{"formula": "metal-ferroelectric-metal stack of (111)-oriented Pca2_1 Hf0.5Zr0.5O2 and Rh(111) electrodes at zero bias", "case": "thickness = 10 cation planes, ordered alloy configuration, misfit strain applied to the fcc Rh electrodes, abrupt interfaces and a single domain assumed, polarization w.r.t. nonpolar cubic fluorite", "xc": "RPBE on r2SCAN+rVV10 geometries", "remark": "the same calculation in HSE06 missed its lab check", "electron barrier (interface that the polarization points away from) [eV]": 1.87, "electron barrier (interface that the polarization points toward) [eV]": 1.96, "hole barrier (interface that the polarization points away from) [eV]": 2.27, "hole barrier (interface that the polarization points toward) [eV]": 2.18}